DFT results

Hf2InW [P4/mmm] by PET-OMat-S (machine-learned potential) -> formation energy -0.13 eV per atom
FeP2 [I4/mcm] by PET-OMat-S (machine-learned potential) -> formation energy -0.16 eV per atom; vs experimental value: FeP2 (Pnnm): formation enthalpy -46 kcal/mol (298 K)
BaGa2H2 [P-3m1] by PBEsol -> formation energy -0.51 eV per atom
Al3As2P [Imm2] by optB86b-vdW -> formation energy -0.54 eV per atom